Calculated properties

NbTi2Hf2C3N2 [Imm2, orthorhombic]
functional: GGA-PBE
remark: doubtful: it includes the strain energy of another functional's geometry
ΔH_mix relative to Hf2Ti2NbN5 (Imm2) and Hf2Ti2NbC5 (Imm2): -44.69 meV atom⁻¹

NbTi2Hf2C2N3 [Imm2, orthorhombic]
functional: GGA-PBE
remark: doubtful: it includes the strain energy of another functional's geometry
ΔH_mix relative to Hf2Ti2NbN5 (Imm2) and Hf2Ti2NbC5 (Imm2): -56.72 meV atom⁻¹